crystal; space group; functional; result
K6GaP5; Pmmn; r2SCAN+rVV10; volume 28.6 Å³ per atom
La5ZnTe4; I4/m; r2SCAN+rVV10; "nearest neighbours (La–Zn) 3.11 Å; nearest neighbours (La–Te) 3.22 Å"
Fr2PuO3; Cmc2_1; HSE06 hybrid DFT; calculated least direct gap 3.16 eV
Y3Ag3In8; Immm; r2SCAN meta-GGA; "plasma frequency 2.90 eV; rms Fermi velocity 4.54 ×10⁵ m/s; resistivity times mean free path 29.4 ×10⁻¹⁶ Ω m²; lowest plasma frequency 2.79 eV; highest plasma frequency 3.06 eV; resistivity times mean free path along best axis 27.4 ×10⁻¹⁶ Ω m²"
Ti2Co3Pt3; Pmmm; r2SCAN meta-GGA; "resistivity times mean free path along worst axis 42.6 ×10⁻¹⁶ Ω m²; spin polarisation of current -34 %"
Na2Ca3Ta2O9; R32; r2SCAN meta-GGA; formation energy -2.97 eV per atom
NpTaO4; P2/c; r2SCAN meta-GGA; formation energy -3.37 eV per atom
LaRu2Ga2B; P4/mmm; r2SCAN meta-GGA; "electrons per atom (filled shells, Ga 4s) 1.1; band centre from the Fermi level (filled shells, Ga 4s) -6.86 eV; electrons per atom (filled shells, Ga 4p) 2.0; band centre from the Fermi level (filled shells, Ga 4p) -2.92 eV; electrons per atom (filled shells, B 2p) 2.2; band centre from the Fermi level (filled shells, B 2p) -3.74 eV"